InAs:Ca (F-43m, [Ca] = 1.1×10²¹ cm⁻³, 6.25% of the In sublattice), periodic array of neutral dopants, at the undoped r2SCAN+rVV10 lattice, no spin-orbit coupling by TASK on r2SCAN geometries (remark: the same calculation in HSE06 missed its lab check) => absorption-edge blueshift of the pristine host in the rigid-band approximation (RBA) at equivalent hole doping 0.574 eV, optical mass m$_{opt}$ of the pristine host in the rigid-band approximation (RBA) at equivalent hole doping 0.484 m_0, bare plasma energy for the same number of holes in the rigid bands of the undoped host 1.78 eV
InSb (F-43m) with Sn on 6.25% of the In sites (9.0×10²⁰ cm⁻³), periodic array of neutral dopants, at the undoped r2SCAN+rVV10 lattice, no spin-orbit coupling by LAK on r2SCAN geometries (remark: the same calculation in HSE06 missed its lab check; the sampled k-points may miss some valleys) => increase in the absorption threshold energy on adding the same number of electrons to the undoped host in jellium 1.058 eV, optical effective mass for the same electron doping modelled by a uniform neutralising background instead of dopants 0.209 m_0, bare free-carrier plasmon energy of the impurity-free host with the same number of added electrons in jellium 2.44 eV
substitutionally Zr-doped Zn$_2$SnO$_4$ (P$_{4122}$) (6.25% of Zn sites, 1.5×10²¹ cm⁻³), periodic array of neutral dopants, site beside 6 O, at the undoped r2SCAN lattice, site symmetry 2, no spin-orbit coupling by r2SCAN (remark: the same calculation in HSE06 missed its lab check; another form is close in energy, and other methods may prefer it) => absorption-edge blueshift of the pristine host in the rigid-band approximation (RBA) at equivalent electron doping 1.912 eV, optical effective mass of the undoped host in the rigid-band approximation at the same electron concentration 0.591 m_0, bare plasma frequency ω$_p$ of the pristine host under rigid-band n-type doping to the same carrier density 2.68 eV
ZnSe:As (F-43m, [As] = 1.4×10²¹ cm⁻³, 6.25% of the Se sublattice), periodic array of neutral dopants, at the undoped r2SCAN lattice, no spin-orbit coupling by r2SCAN (remark: the same calculation in HSE06 missed its lab check) => absorption-edge blueshift of the pristine host in the rigid-band approximation (RBA) at equivalent hole doping 0.428 eV, optical mass m$_{opt}$ of the pristine host in the rigid-band approximation (RBA) at equivalent hole doping 0.717 m_0, bare plasma energy for the same number of holes in the rigid bands of the undoped host 1.63 eV
MgZnO$_2$ (Pmc21) with 3.12% of the O sites occupied by Cl (1.3×10²¹ cm⁻³), ordered alloy, periodic array of neutral dopants, site beside 2 Mg and 2 Zn, at the undoped r2SCAN lattice, site symmetry m, no spin-orbit coupling by r2SCAN (remark: the same calculation in HSE06 missed its lab check; another form is close in energy, and other methods may prefer it) => absorption-edge blueshift of the pristine host in the rigid-band approximation (RBA) at equivalent electron doping 1.109 eV, optical effective mass of the undoped host in the rigid-band approximation at the same electron concentration 0.506 m_0, bare plasma frequency ω$_p$ of the pristine host under rigid-band n-type doping to the same carrier density 1.90 eV
MgZnO$_2$:W (Pmc2₁, No. 26) with W substituting for 3.12% of the Mg (6.6×10²⁰ cm⁻³), ordered alloy, periodic array of neutral dopants, at the undoped r2SCAN lattice, site symmetry m, no spin-orbit coupling by r2SCAN (remark: the same calculation in HSE06 missed its lab check; another form is close in energy, and other methods may prefer it) => absorption-edge blueshift of the pristine host in the rigid-band approximation (RBA) at equivalent electron doping 0.760 eV, optical effective mass of the undoped host in the rigid-band approximation at the same electron concentration 0.439 m_0, bare plasma frequency ω$_p$ of the pristine host under rigid-band n-type doping to the same carrier density 1.44 eV
MgZnO$_2$ (Pmc21) with 12.5% of the Zn sites occupied by In (2.6×10²¹ cm⁻³), ordered alloy, periodic array of neutral dopants, at the undoped r2SCAN lattice, no spin-orbit coupling by LAK on r2SCAN geometries (remark: the same calculation in HSE06 missed its lab check) => absorption-edge blueshift of the pristine host in the rigid-band approximation (RBA) at equivalent electron doping 1.577 eV, optical effective mass of the undoped host in the rigid-band approximation at the same electron concentration 0.596 m_0, bare plasma frequency ω$_p$ of the pristine host under rigid-band n-type doping to the same carrier density 2.47 eV
F-43m ZnSe host with nitrogen incorporated at 3.12% of the selenium lattice positions (6.9×10²⁰ cm⁻³), periodic array of neutral dopants, at the undoped r2SCAN lattice, no spin-orbit coupling by TASK on r2SCAN geometries (remark: the same calculation in HSE06 missed its lab check) => absorption-edge blueshift of the pristine host in the rigid-band approximation (RBA) at equivalent hole doping 0.273 eV, optical mass m$_{opt}$ of the pristine host in the rigid-band approximation (RBA) at equivalent hole doping 0.694 m_0, bare plasma energy for the same number of holes in the rigid bands of the undoped host 1.17 eV
γ-InSe (R3m) doped with Cl on 6.25% of the Se sites (1.1×10²¹ cm⁻³), bulk layered crystal, periodic array of neutral dopants, site beside 3 In (in its layer's upper half, along z), at the undoped r2SCAN+rVV10 lattice, no spin-orbit coupling by HSE06 on r2SCAN+rVV10 geometries (remark: this method missed its lab check; the sampled k-points may miss some valleys) => increase in the absorption threshold energy on adding the same number of electrons to the undoped host in jellium 0.990 eV, optical effective mass for the same electron doping modelled by a uniform neutralising background instead of dopants 0.381 m_0, bare free-carrier plasmon energy of the impurity-free host with the same number of added electrons in jellium 1.96 eV
GaSb:Mg (F-43m, [Mg] = 1.1×10²¹ cm⁻³, 6.25% of the Ga sublattice), periodic array of neutral dopants, at the undoped r2SCAN+rVV10 lattice, no spin-orbit coupling by HSE06 on r2SCAN geometries (remark: this method missed its lab check) => optical band gap widening 0.716 eV, optical effective mass of holes m*$_{opt}$ 0.366 m_0, unscreened plasma frequency 2.03 eV
ZnTe:Li (F-43m, [Li] = 1.1×10²¹ cm⁻³, 6.25% of the Zn sublattice), periodic array of neutral dopants, at the undoped r2SCAN+rVV10 lattice, no spin-orbit coupling by TASK on r2SCAN geometries (remark: the same calculation in HSE06 missed its lab check) => absorption-edge blueshift of the pristine host in the rigid-band approximation (RBA) at equivalent hole doping 0.452 eV, optical mass m$_{opt}$ of the pristine host in the rigid-band approximation (RBA) at equivalent hole doping 0.537 m_0, bare plasma energy for the same number of holes in the rigid bands of the undoped host 1.69 eV
GaSb (F-43m) with Ge on 6.25% of the Sb sites (1.1×10²¹ cm⁻³), periodic array of neutral dopants, at the undoped r2SCAN+rVV10 lattice, no spin-orbit coupling by HSE06 on r2SCAN geometries (remark: this method missed its lab check) => absorption-edge blueshift of the pristine host in the rigid-band approximation (RBA) at equivalent hole doping 0.694 eV, optical mass m$_{opt}$ of the pristine host in the rigid-band approximation (RBA) at equivalent hole doping 0.349 m_0, bare plasma energy for the same number of holes in the rigid bands of the undoped host 2.08 eV
wurtzite CdS (P63mc) with I on 6.25% of the S sites (1.2×10²¹ cm⁻³), periodic array of neutral dopants, at the undoped r2SCAN+rVV10 lattice, no spin-orbit coupling by LAK on r2SCAN geometries (remark: the same calculation in HSE06 missed its lab check) => absorption-edge blueshift of the pristine host in the rigid-band approximation (RBA) at equivalent electron doping 1.521 eV, optical effective mass of the undoped host in the rigid-band approximation at the same electron concentration 0.508 m_0, bare plasma frequency ω$_p$ of the pristine host under rigid-band n-type doping to the same carrier density 1.84 eV
InN (P63mc) with Ge on 2.78% of the In sites (8.9×10²⁰ cm⁻³), periodic array of neutral dopants, at the undoped r2SCAN lattice, no spin-orbit coupling by LAK on r2SCAN geometries (remark: the same calculation in HSE06 missed its lab check) => absorption-edge blueshift of the pristine host in the rigid-band approximation (RBA) at equivalent electron doping 1.673 eV, optical effective mass of the undoped host in the rigid-band approximation at the same electron concentration 0.413 m_0, bare plasma frequency ω$_p$ of the pristine host under rigid-band n-type doping to the same carrier density 1.72 eV
GaAlAs$_2$ (P-4m2) containing 1.4×10²¹ Cd atoms/cm³ in place of 12.5% of the Al atoms, ordered alloy, periodic array of neutral dopants, at the undoped r2SCAN lattice, no spin-orbit coupling by HSE06 on r2SCAN geometries (remark: this method missed its lab check) => absorption-edge blueshift of the pristine host in the rigid-band approximation (RBA) at equivalent hole doping 0.389 eV, optical mass m$_{opt}$ of the pristine host in the rigid-band approximation (RBA) at equivalent hole doping 0.494 m_0, bare plasma energy for the same number of holes in the rigid bands of the undoped host 1.95 eV
heavily P-doped γ-InSe (R3m), [P] = 5.3×10²⁰ cm⁻³ (3.12% of Se sites), bulk layered crystal, periodic array of neutral dopants, site beside 3 In (in its layer's lower half, along z), at the undoped r2SCAN+rVV10 lattice, site symmetry 3m, no spin-orbit coupling by LAK on r2SCAN+rVV10 geometries (remark: the same calculation in HSE06 missed its lab check; another form is close in energy, and other methods may prefer it) => absorption-edge blueshift of the pristine host in the rigid-band approximation (RBA) at equivalent hole doping 0.598 eV, optical mass m$_{opt}$ of the pristine host in the rigid-band approximation (RBA) at equivalent hole doping 0.560 m_0, bare plasma energy for the same number of holes in the rigid bands of the undoped host 1.14 eV
Pb-doped In$_2$O$_3$ (Ia-3, 4.8×10²⁰ cm⁻³, 1.56% of In sites substituted), periodic array of neutral dopants, site beside 6 O, at the undoped r2SCAN lattice, site symmetry 2, no spin-orbit coupling by r2SCAN (remark: the same calculation in HSE06 missed its lab check; another form is close in energy, and other methods may prefer it) => absorption-edge blueshift of the pristine host in the rigid-band approximation (RBA) at equivalent electron doping 0.854 eV, optical effective mass of the undoped host in the rigid-band approximation at the same electron concentration 0.329 m_0, bare plasma frequency ω$_p$ of the pristine host under rigid-band n-type doping to the same carrier density 1.41 eV
rutile GeO$_2$ (P42/mnm) containing 2.2×10²¹ cm⁻³ substitutional Sb on Ge sites (6.25% site fraction), periodic array of neutral dopants, at the undoped r2SCAN lattice, no spin-orbit coupling by TASK on r2SCAN geometries (remark: the same calculation in HSE06 missed its lab check) => absorption-edge blueshift of the pristine host in the rigid-band approximation (RBA) at equivalent electron doping 1.802 eV, optical effective mass of the undoped host in the rigid-band approximation at the same electron concentration 0.562 m_0, bare plasma frequency ω$_p$ of the pristine host under rigid-band n-type doping to the same carrier density 2.34 eV
InP:Hg (F-43m, [Hg] = 1.2×10²¹ cm⁻³, 6.25% of the In sublattice), periodic array of neutral dopants, at the undoped r2SCAN+rVV10 lattice, no spin-orbit coupling by HSE06 on r2SCAN geometries (remark: this method missed its lab check) => optical band gap widening 0.363 eV, optical effective mass of holes m*$_{opt}$ 0.511 m_0, unscreened plasma frequency 1.82 eV
Zr-doped In$_2$O$_3$ (Ia-3, 4.8×10²⁰ cm⁻³, 1.56% of In sites substituted), periodic array of neutral dopants, site beside 6 O, at the undoped r2SCAN lattice, site symmetry 2, no spin-orbit coupling by LAK on r2SCAN geometries (remark: the same calculation in HSE06 missed its lab check; another form is close in energy, and other methods may prefer it) => absorption-edge blueshift of the pristine host in the rigid-band approximation (RBA) at equivalent electron doping 0.821 eV, optical effective mass of the undoped host in the rigid-band approximation at the same electron concentration 0.335 m_0, bare plasma frequency ω$_p$ of the pristine host under rigid-band n-type doping to the same carrier density 1.40 eV
MgZnO$_2$ (Pmc21) with 6.25% of the Mg sites occupied by Ce (1.3×10²¹ cm⁻³), ordered alloy, periodic array of neutral dopants, at the undoped r2SCAN lattice, no spin-orbit coupling by HSE06 on r2SCAN geometries (remark: this method missed its lab check) => absorption-edge blueshift of the pristine host in the rigid-band approximation (RBA) at equivalent electron doping 1.117 eV, optical effective mass of the undoped host in the rigid-band approximation at the same electron concentration 0.488 m_0, bare plasma frequency ω$_p$ of the pristine host under rigid-band n-type doping to the same carrier density 1.93 eV
hexagonal wurtzite-phase CdSe, space group P6₃mc (No. 186), with Ga on 6.25% of the Cd sites (1.1×10^21 cm^-3), periodic array of neutral dopants, at the undoped r2SCAN+rVV10 lattice, no spin-orbit coupling by HSE06 on r2SCAN geometries (remark: this method missed its lab check) => absorption-edge blueshift of the pristine host in the rigid-band approximation (RBA) at equivalent electron doping 1.606 eV, optical effective mass of the undoped host in the rigid-band approximation at the same electron concentration 0.443 m_0, bare plasma frequency ω$_p$ of the pristine host under rigid-band n-type doping to the same carrier density 1.85 eV
rutile GeO$_2$ (P42/mnm) containing 2.2×10²¹ cm⁻³ substitutional W on Ge sites (6.25% site fraction), periodic array of neutral dopants, at the undoped r2SCAN lattice, site symmetry mmm, no spin-orbit coupling by r2SCAN (remark: the same calculation in HSE06 missed its lab check; another form is close in energy, and other methods may prefer it; dopant states pin the Fermi level, so the carrier count is an estimate) => absorption-edge blueshift of the pristine host in the rigid-band approximation (RBA) at equivalent electron doping 0.193 eV, optical effective mass of the undoped host in the rigid-band approximation at the same electron concentration 0.286 m_0, bare plasma frequency ω$_p$ of the pristine host under rigid-band n-type doping to the same carrier density 0.464 eV
MgZnO$_2$ (Pmc21) with 12.5% of the Zn sites occupied by Ga (2.6×10²¹ cm⁻³), ordered alloy, periodic array of neutral dopants, at the undoped r2SCAN lattice, no spin-orbit coupling by TASK on r2SCAN geometries (remark: the same calculation in HSE06 missed its lab check) => absorption-edge blueshift of the pristine host in the rigid-band approximation (RBA) at equivalent electron doping 1.508 eV, optical effective mass of the undoped host in the rigid-band approximation at the same electron concentration 0.599 m_0, bare plasma frequency ω$_p$ of the pristine host under rigid-band n-type doping to the same carrier density 2.47 eV
F-43m CdTe host with arsenic incorporated at 6.25% of the tellurium lattice positions (9.0×10²⁰ cm⁻³), periodic array of neutral dopants, at the undoped r2SCAN+rVV10 lattice, no spin-orbit coupling by TASK on r2SCAN geometries (remark: the same calculation in HSE06 missed its lab check) => optical band gap widening 0.227 eV, optical effective mass of holes m*$_{opt}$ 0.637 m_0, unscreened plasma frequency 1.40 eV
F-43m GaAs host with mercury incorporated at 1.56% of the gallium lattice positions (3.4×10²⁰ cm⁻³), periodic array of neutral dopants, at the undoped r2SCAN lattice, no spin-orbit coupling by r2SCAN (remark: the same calculation in HSE06 missed its lab check) => optical band gap widening 0.192 eV, optical effective mass of holes m*$_{opt}$ 0.430 m_0, unscreened plasma frequency 1.05 eV
Fd-3m germanium host with zinc impurities at 3.12% occupancy of the Ge site (1.4×10²¹ cm⁻³), periodic array of neutral dopants, at the undoped r2SCAN lattice, no spin-orbit coupling, conduction band edge taken at L by TASK on r2SCAN geometries (remark: the same calculation in HSE06 missed its lab check; the Fermi level is uncertain) => optical band gap widening 1.322 eV
GaSb (F-43m) with Ge on 6.25% of the Ga sites (1.1×10²¹ cm⁻³), periodic array of neutral dopants, at the undoped r2SCAN+rVV10 lattice, no spin-orbit coupling by LAK on r2SCAN geometries (remark: the same calculation in HSE06 missed its lab check) => absorption-edge blueshift of the pristine host in the rigid-band approximation (RBA) at equivalent electron doping 0.619 eV, optical effective mass of the undoped host in the rigid-band approximation at the same electron concentration 0.212 m_0, bare plasma frequency ω$_p$ of the pristine host under rigid-band n-type doping to the same carrier density 2.68 eV
ZnTe (F-43m) with P on 6.25% of the Te sites (1.1×10²¹ cm⁻³), periodic array of neutral dopants, at the undoped r2SCAN+rVV10 lattice, no spin-orbit coupling by LAK on r2SCAN geometries (remark: the same calculation in HSE06 missed its lab check) => optical band gap widening 0.385 eV, optical effective mass of holes m*$_{opt}$ 0.564 m_0, unscreened plasma frequency 1.65 eV
GaAlAs2 (P-4m2) with Si on 12.5% of the Al sites (1.4×10²¹ cm⁻³), ordered alloy, periodic array of neutral dopants, at the undoped r2SCAN lattice, no spin-orbit coupling by r2SCAN (remark: the same calculation in HSE06 missed its lab check) => absorption-edge blueshift of the pristine host in the rigid-band approximation (RBA) at equivalent electron doping 0.504 eV, optical effective mass of the undoped host in the rigid-band approximation at the same electron concentration 0.366 m_0, bare plasma frequency ω$_p$ of the pristine host under rigid-band n-type doping to the same carrier density 2.27 eV
ZnSe:Cu (F-43m, [Cu] = 1.4×10²¹ cm⁻³, 6.25% of the Zn sublattice), periodic array of neutral dopants, at the undoped r2SCAN lattice, no spin-orbit coupling by HSE06 on r2SCAN geometries (remark: this method missed its lab check) => optical band gap widening -0.051 eV